Calculations on the gas-phase reaction Cr(vtms)(CO)5 → Cr(CO)5 + SiMe3(vinyl) (vtms: vinyltrimethylsilane) with PBE0-D3(BJ) yield a closest Cr···C distance to the leaving ligand in the undissociated reactant of 2.297 Å, a longest Cr-C bond length to the leaving ligand in the reactant of 2.333 Å, a total bond order to the leaving ligand (Wiberg-Mayer analysis) of 0.55, a Bader charge of the leaving ligand in the reactant of -0.01 e and a non-ZPE-corrected dissociation energy to fragments in their unrelaxed geometries of 160 kJ/mol.